Crystal; Space group; Method; Voigt–Reuss–Hill shear modulus [GPa]; Isotropic Young's modulus in the Voigt–Reuss–Hill (VRH) scheme [GPa]; C11 [GPa]; C12 [GPa]; C13 [GPa]; C33 [GPa]
ordered Mg0.125Zn0.875S0.75Se0.25; P3m1, No. 156; PET-OMat-S (machine-learned potential); 29.26; 75.97; 105.0; 46.60; 35.45; 119.8